First-principles data

* 4H-SiC (space group P63mc), Mg on Si's site next to Mg on Si's site, 4H polytype, charge -1, spin 3/2, on the hexagonal site of Si and the quasi-cubic site of Si, about C1 symmetry: HSE06 hybrid DFT (remark: such values missed their lab check; not corrected for spin contamination; values under 150 MHz may be the supercell's) electron spin dipole-dipole part of the fine-structure parameter D 457 MHz, spin-spin ZFS parameter abs(E_SS) 117 MHz